Computed values

| Compound | Symmetry | System | Method | Remark | Co–N distance to the 4 nearest N neighbors [Å] | Radial force constant k<sub>r</sub> between Co and each of its 4 nearest N neighbours [eV/Å²] |
|---|---|---|---|---|---|---|
| wurtzite GaN | P63mc | Co on Ga's site, charge +2 | DFT (PBEsol) | from a small supercell, whose images affect the defect strongly | 1.81 | 10.1 |